Simulation summary

compound & system & method & remark & equilibrium defect charge state at the electrode's Fermi level [e] & defect-to-electrode electron transfer (Bader charge analysis) & shortest bond length of the O atom, to Hf [Å] & QTAIM atomic charge of O [e] \\
\hline
interstitial O in a heterostructure of monoclinic HfO2(010) between TiN(001) electrodes & 9.4×10¹³ defects/cm² in monoclinic HfO2, 9.4 Å from the electrode's outermost atomic layer at interface 1 & HSE06 & one site in one model; the defect moves or rebonds away from this site & -2 & -0.95 & 2.15 & -1.41 \\